DFT results

hexagonal CdSe, chlorine interstitial (Clᵢ) by r²SCAN+rVV10 with HSE06 band edges (remark: a lower state may be missing; a further charge may be stable; the guest may have taken a host atom's site) -> highest stable charge 1 e
zinc-blende AlAs, tungsten interstitial (Wᵢ) by HSE06 (remark: a lower state may be missing; a charge may not be stable; this method missed its lab check) -> highest stable charge 3 e
3R-MoS2 in R3m, Sn on S's site, on the 3a site with 3 Mo neighbours at a mean 2.40 Å by DD-RSH-CAM (remark: a charge may not be stable) -> highest stable charge 1 e
zinc-blende GaSb in No. 216, cobalt dopant on a gallium site (Co_Ga) by HSE06 (remark: this method missed its lab check) -> highest stable charge 0.00 e, lowest stable charge -1 e
sphalerite ZnTe, nitrogen interstitial (Nᵢ) by r²SCAN+rVV10 with HSE06 band edges (remark: a lower state may be missing) -> highest stable charge 1 e
wurtzite ZnO in No. 186, cadmium dopant on a zinc site (Cd_Zn) by DD-RSH-CAM (remark: a charge may not be stable; a further charge may be stable) -> highest stable charge 2 e, lowest stable charge 0.00 e
diamond-cubic Ge in Fd-3m, Zr on Ge's site by DD-RSH-CAM (remark: a charge may not be stable; a further charge may be stable; this method missed its lab check) -> highest stable charge 0.00 e, lowest stable charge -1 e
3C-SiC in F-43m, Ni on C's site by DD-RSH-CAM (remark: this method missed its lab check) -> highest stable charge 2 e, lowest stable charge 0.00 e
c-BP, carbon dopant on a phosphorus site (C_P) by HSE06 (remark: not checked against measurements) -> highest stable charge 0.00 e, lowest stable charge -1 e
ZrSiO₄ in No. 141, gallium dopant on a zirconium site (Ga_Zr) by DD-RSH-CAM (remark: a further charge may be stable; this method missed its lab check) -> highest stable charge 1 e
InAl7N8 in Cm, interstitial O, an ordered alloy by DD-RSH-CAM (remark: a lower state may be missing; a charge may not be stable; this method missed its lab check) -> highest stable charge 2 e
BiSbTe₃ in No. 10, tantalum dopant on a bismuth site (Ta_Bi), alloy with ordered site occupancies by HSE06 (remark: a further charge may be stable; this method missed its lab check) -> highest stable charge 2 e, lowest stable charge 0.00 e
monoclinic HfO₂ in No. 14, arsenic dopant on a hafnium site (As_Hf) by HSE06 (remark: this method missed its lab check) -> highest stable charge 1 e, lowest stable charge -1 e
monoclinic ZrO₂, iron dopant on a zirconium site (Fe_Zr) by HSE06 (remark: a further charge may be stable; this method missed its lab check) -> highest stable charge 2 e, lowest stable charge -2 e
alpha-As₂Se₃, tin dopant on an arsenic site (Sn_As), site 4e (3 × Se, mean bond length 2.42 Å) by r²SCAN+rVV10 with HSE06 band edges (remark: this method missed its lab check) -> highest stable charge 1 e, lowest stable charge -1 e
zinc-blende GeSi in No. 216, sulfur dopant on a germanium site (S_Ge) by DD-RSH-CAM (remark: a further charge may be stable) -> highest stable charge 2 e, lowest stable charge 0.00 e
orthorhombic Sb₂Se₃, gallium dopant on an antimony site (Ga_Sb), Wyckoff position 4c, coordinated by 5 Se at an average distance of 2.84 Å by HSE06 (remark: a further charge may be stable; a charge may not be stable) -> highest stable charge 0.00 e
corundum (Al₂O₃), iron interstitial (Feᵢ) by r²SCAN with HSE06 band edges (remark: a lower state may be missing; the carriers may be the host's own; a charge may not be stable; a further charge may be stable) -> highest stable charge 4 e
beta-Ga2O3 in C2/m, interstitial Si by DD-RSH-CAM (remark: a further charge may be stable; a lower state may be missing; this method missed its lab check) -> highest stable charge 4 e, lowest stable charge 0.00 e
ZnInGaO4 in R3m, Sr on Ga's site by HSE06 (remark: a further charge may be stable; not checked against measurements) -> highest stable charge 0.00 e, lowest stable charge -1 e
HfZrO₄ in No. 65, tungsten dopant on a hafnium site (W_Hf) by r²SCAN with HSE06 band edges (remark: a further charge may be stable) -> highest stable charge 2 e, lowest stable charge -1 e
C in Fd-3m, Pb on C's site by r²SCAN with HSE06 band edges -> highest stable charge 1 e, lowest stable charge 0.00 e
zinc-blende CdS in No. 216, chromium dopant on a cadmium site (Cr_Cd) by DD-RSH-CAM (remark: this method missed its lab check) -> highest stable charge 1 e, lowest stable charge 0.00 e
YAG (Y3Al5O12) in Ia-3d, interstitial C by HSE06 (remark: a lower state may be missing; this method missed its lab check) -> highest stable charge 4 e, lowest stable charge -2 e